First-principles data

According to r²SCAN with independent particles and HSE06's gap, at 589 nm, Ba2Si5N8 [Pmn2_1, #31] (gap: HSE06, wavelength: 589, thickness: 500) has a n at 589 nm (for ħω < direct Eg) of 2.14 and an optical birefringence at λ = 589 nm (provided ħω is below the direct bandgap) of 0.017.